## La₂MgNi (space group P4/mmm, #123)
r2SCAN results
field gradient Vzz (La): 1.00 ×10²¹ V/m²
field gradient's asymmetry (La): 0.00
quadrupole coupling size (La): 4.96 MHz
highest NQR line (La): 1.06 MHz
field gradient Vzz (Mg): -0.03 ×10²¹ V/m²
field gradient Vzz (Ni): 0.03 ×10²¹ V/m²

## CaCo₄La (space group R3m, #160)
r2SCAN results
site moments (Ca): -0.18 μB
site moments (La): -0.29 μB

## Mg₃Zn₄Zr (space group P4/mmm, #123)
r2SCAN results
states at the Fermi level: 0.31 per eV per atom

## La₅Sn₃Sr (space group P6₃/mcm, #193)
r2SCAN results
log moment slope with log volume: 0.98
hydrostatic bulk modulus: 45.1 GPa

## CoCu₂S₈Sn₃ (space group R3̄m, #166)
r2SCAN results
plasma frequency: 1.01 eV
rms Fermi velocity: 1.71 ×10⁵ m/s
resistivity times mean free path: 93.5 ×10⁻¹⁶ Ω m²
lowest plasma frequency: 0.88 eV
highest plasma frequency: 1.07 eV
resistivity times mean free path along best axis: 81.4 ×10⁻¹⁶ Ω m²

## Al₃Ca (space group Pmmn, #59)
r2SCAN results
plasma frequency: 4.76 eV
rms Fermi velocity: 7.24 ×10⁵ m/s
resistivity times mean free path: 17.0 ×10⁻¹⁶ Ω m²
lowest plasma frequency: 2.73 eV
highest plasma frequency: 5.68 eV
resistivity times mean free path along best axis: 13.1 ×10⁻¹⁶ Ω m²

## AsCdCoHO₅ (space group Pnma, #62)
HSE06 results
computed least direct gap: 2.67 eV

## Nb₃Ti₃Zr (space group P2₁/m, #11)
r2SCAN results
mean Bader charge (Zr): 0.74 e
mean Bader charge (Ti): 0.68 e
mean Bader charge (Nb): -0.93 e

## AlPd₃Y₄ (space group Pmm2, #25)
r2SCAN results
field gradient Vzz (Al): 2.01 ×10²¹ V/m²
field gradient's asymmetry (Al): 0.22
quadrupole coupling size (Al): 7.14 MHz
highest NQR line (Al): 2.12 MHz

## Ba₅NPd (space group C2/c, #15)
r2SCAN results
magnetisation: 0.009 T
spin polarisation at Fermi level: -13 %

## IrPd2Sn4 (space group R-3m)
r2SCAN results
interband ε2 (3 eV): 14
interband ε2 (5 eV): 7.9

## Se₈Ta₂Te (space group I422, #97)
r²SCAN+rVV10 results
formation energy: -0.54 eV per atom

## Sc2MgAu6 (space group C2/m)
r2SCAN results
formation energy: -0.69 eV per atom

## Sc3ZrBi2 (space group P-4m2)
r2SCAN results
elastic constant (C11): 107 GPa
elastic constant (C12): 60.2 GPa
elastic constant (C13): 50.1 GPa
elastic constant (C33): 137 GPa
elastic constant (C44): 31.3 GPa
elastic constant (C66): 64.1 GPa

## CdF₆MoTl (space group P3̄1c, #163)
r²SCAN+U results
magnetisation: 0.21 T

## La₂ScZn₃ (space group P6₃/mmc, #194)
r2SCAN results
plasma frequency: 2.99 eV
rms Fermi velocity: 2.92 ×10⁵ m/s
resistivity times mean free path: 17.6 ×10⁻¹⁶ Ω m²
lowest plasma frequency: 2.44 eV
highest plasma frequency: 3.24 eV
resistivity times mean free path along best axis: 15.9 ×10⁻¹⁶ Ω m²